Simulation summary

ZnGa2SnN4 in Pmm2 / PBEsol / G_VRH: 79.78 GPa / modulus of elasticity (Hill average): 205.6 GPa / Hill-averaged Poisson ratio: 0.288 / polycrystalline longitudinal sound velocity: 6.499 km s⁻¹ / aggregate shear-wave velocity V_S: 3.545 km s⁻¹ / elastic-constant Debye temperature T_D: 508.4 K
rhombohedral Ba4As2HBr in R-3m, No. 166 / PET-OMAD-S (machine-learned potential) / G_VRH: 13.72 GPa / modulus of elasticity (Hill average): 34.35 GPa / single-crystal elastic constant C11: 43.86 GPa / single-crystal elastic constant C12: 16.87 GPa / single-crystal elastic constant C13: 15.59 GPa / single-crystal elastic constant C33: 28.76 GPa
orthorhombic WRuRhPt in Pmmm, No. 47 / PET-OMAD-S (machine-learned potential) / G_VRH: 172.9 GPa / modulus of elasticity (Hill average): 436.2 GPa / Hill-averaged Poisson ratio: 0.261 / polycrystalline longitudinal sound velocity: 5.601 km s⁻¹ / aggregate shear-wave velocity V_S: 3.185 km s⁻¹ / elastic-constant Debye temperature T_D: 435.4 K
orthorhombic Co4Ni in Immm, No. 71 / MEAM (force field) / G_VRH: 88.57 GPa / modulus of elasticity (Hill average): 231.6 GPa / Hill-averaged Poisson ratio: 0.307 / polycrystalline longitudinal sound velocity: 5.993 km s⁻¹ / aggregate shear-wave velocity V_S: 3.160 km s⁻¹ / elastic-constant Debye temperature T_D: 472.6 K